Simulation summary

compound  space group  functional  elastic tensor component C13 [GPa]  elastic tensor component C33 [GPa]  elastic tensor component C44 [GPa]  Poisson's ratio from the Hill-averaged bulk and shear moduli  longitudinal sound velocity v_l (polycrystalline) [km s⁻¹]  v_t (polycrystal) [km s⁻¹]
NiAs-type NiSe  -  SOGGA  105.4  211.6  27.34  0.392  4.905  2.064
NbMoC2  P-6m2  r2SCAN  149.5  798.0  134.3  0.279  8.143  4.510